DFT results

Q: What does HSE06 give for O6Si2TlY in No. 15?
A: The computed minimum direct energy gap is 5.50 eV, the computed Eg (with SOC) is 5.16 eV and the computed lowest direct energy gap with spin–orbit effects is 5.26 eV.

Q: What does HSE06 give for C9H12N2O5 in No. 4?
A: The computed minimum direct energy gap is 4.08 eV and the computed Eg (with SOC) is 3.94 eV.